Simulation summary

crystal, space group, theory, result
CePuO5, No. 15, r2SCAN shifted to the HSE06 gap, "calculated offset of the absorption onset above the band gap 0.14 eV; direct absorption edge (α = 10 μm⁻¹) 2.46 eV; direct absorption coefficient at 589 nm 0.00 per μm; ideal solar cell efficiency η (thickness L = 0.5 μm, direct absorption) 13.4 %"
Hf2ZrIn, No. 139, r2SCAN, number of electrons in occupied 5d states per Hf atom 3.0; EF-referenced center of mass of the occupied Hf 5d partial DOS -1.45 eV; number of electrons in occupied 4d states per Zr atom 3.1; EF-referenced center of mass of the occupied Zr 4d partial DOS -1.54 eV; number of electrons in occupied 5s states per In atom 1.1; EF-referenced center of mass of the occupied In 5s partial DOS -6.32 eV
HfZrCu4Al2, P-6m2, r2SCAN, electric field gradient (EFG) Vzz at hafnium nuclei -7.79 ×10²¹ V/m²; EFG asymmetry parameter η at the Hf site 0.00; magnitude of CQ(Hf) 635 MHz; frequency of the uppermost Hf NQR line 136 MHz; electric field gradient (EFG) Vzz at zirconium nuclei -2.83 ×10²¹ V/m²; EFG asymmetry parameter η at the Zr site 0.00
Tb3ReB7, No. 63, r2SCAN, first-neighbor distance r(B–B) 1.75 Å; shortest Re–B bond length 2.33 Å; shortest Tb–B bond length 2.66 Å
Rb5RuO4F2, Amm2, r2SCAN, electric field gradient (EFG) Vzz at ruthenium nuclei 15.8 ×10²¹ V/m²; EFG asymmetry parameter η at the Ru site 0.11; magnitude of CQ(Ru) 176 MHz; frequency of the uppermost Ru NQR line 52.8 MHz; electric field gradient (EFG) Vzz at fluorine nuclei 1.04 ×10²¹ V/m²; EFG asymmetry parameter η at the F site 0.76
beta-ZrMo2O8, -, r2SCAN, electric field gradient (EFG) Vzz at zirconium nuclei 4.08 ×10²¹ V/m²; EFG asymmetry parameter η at the Zr site 0.41; magnitude of CQ(Zr) 17.4 MHz; frequency of the uppermost Zr NQR line 5.06 MHz; electric field gradient (EFG) Vzz at molybdenum nuclei -14.8 ×10²¹ V/m²; EFG asymmetry parameter η at the Mo site 0.72
YAu3Zn3, No. 148, r2SCAN, reflectivity for light of wavelength 450 nm 58 %; reflectivity for light of wavelength 550 nm 62 %; reflectivity for light of wavelength 633 nm 61 %; reflectivity for light of wavelength 650 nm 60 %
LiFe(AsO4)(CO3), No. 1, r2SCAN+U, number of electrons in occupied 3d states per Fe atom 5.6; occupied Fe 3d band centre relative to the VBM -5.62 eV; number of electrons in occupied 2p states per C atom 1.3; occupied C 2p band centre relative to the VBM -5.96 eV; number of electrons in occupied 4s states per As atom 0.5; occupied As 4s band centre relative to the VBM -8.67 eV
Fe5Si, Cmmm, r2SCAN, plasma energy 5.06 eV; rms band velocity at the Fermi level 4.51 ×10⁵ m/s; ρλ 10.3 ×10⁻¹⁶ Ω m²; minimum plasma frequency 4.60 eV; largest principal plasma frequency 5.42 eV; resistivity × MFP along the best axis 8.96 ×10⁻¹⁶ Ω m²
ScFeBC, No. 129, r2SCAN, Sc 3d projected DOS at the Fermi level (states/eV per Sc atom) 0.19; Fe 3d projected DOS at the Fermi level (states/eV per Fe atom) 0.64; B 2p projected DOS at the Fermi level (states/eV per B atom) 0.13; C 2p projected DOS at the Fermi level (states/eV per C atom) 0.20
Pd14InSb, No. 123, r2SCAN, CIELAB lightness L* 83; CIELAB a* 2; CIE b* 4; chroma C* 4
Ba2Ir2Ga2B, No. 12, r2SCAN, elastic constant C44 27.0 GPa; elastic constant C55 21.3 GPa; elastic constant C66 20.8 GPa; elastic constant C15 -8.8 GPa; elastic constant C25 0.0 GPa; elastic constant C35 -12.1 GPa
Sc2NiAu3, No. 99, r2SCAN, shortest Sc–Au bond length 2.70 Å; shortest Ni–Au bond length 2.73 Å; shortest Sc–Ni bond length 2.78 Å
KTl4F5, No. 87, r2SCAN shifted to the HSE06 gap, real part of the refractive index at 589 nm with the electric field perpendicular to c 2.01; nc(589 nm) 2.02
SmRh2Ge2, No. 139, r2SCAN, plasma energy 4.04 eV; rms band velocity at the Fermi level 4.46 ×10⁵ m/s; ρλ 16.1 ×10⁻¹⁶ Ω m²; minimum plasma frequency 3.39 eV; largest principal plasma frequency 5.10 eV; resistivity × MFP along the best axis 11.1 ×10⁻¹⁶ Ω m²
SrTiV2O8, No. 15, r2SCAN shifted to the HSE06 gap, refractive index n for 589 nm light polarised normal to (001) 2.12; index of refraction along b at a wavelength of 589 nm 2.14; refractive index at 589 nm for light polarized along a 2.16